[AM05] SnCSi3 [Cm]: V/N = 18 Å3/atom
[HSEsol] SrCaCdGa [F-43m]: bulk modulus B0 = 35 GPa
[LDA] Mo7Ge [Pm-3]: DOS near EF (about ±0.2 eV) = 0.825 states/eV per atom
[mBJ] Rb2ZnO2 [I4/mmm]: electron effective mass = 0.75 m0
[HSE06] ordered In0.5Ga0.5As0.25P0.5Sb0.25 [P2], under 1.5 GPa pressure: calculated electronic band gap = 0.7 eV
[rev-vdW-DF2] SbN (antimony nitride) [C2/m] (remark: doubtful): V/N = 31 Å3/atom
[WC] Rb2CaSnO4 [P2/m]: calculated electronic band gap = 1.8 eV
[r2SCAN+rVV10] Cr2NiPtN [P4/mmm]: DOS near EF (about ±0.4 eV) = 0.823 states/eV per atom, spin polarisation in the vicinity of the Fermi level = 41.99 %, maximum site-projected spin moment = 2.929 Bohr magnetons
[PBEsol] NbPt [P4/mmm]: orientationally averaged ρλ figure of merit = 8.155 10⁻¹⁶ Ω m², ρλ figure of merit for basal-plane transport = 7.864 10⁻¹⁶ Ω m², (ρλ)_c = 8.806 10⁻¹⁶ Ω m², Poisson's ratio (Hill) = 0.286, vL (polycrystal) = 5.326 km s⁻¹, polycrystalline shear wave velocity = 2.915 km s⁻¹
[mBEEF] Nb3TiC2N2 [Pmm2]: DOS near EF (about ±0.2 eV) = 0.354 states/eV per atom
[PBEsol] OsGaIn [I4mm] (remark: without LO-TO splitting): highest-frequency Γ mode without LO–TO splitting = 229 cm-1
[r2SCAN+D3(BJ)-ATM] BiAlO3 [P4mm]: average high-frequency dielectric constant = 5.261, n_avg (long-wavelength limit, mean over directions) = 2.294, ne − no = -0.309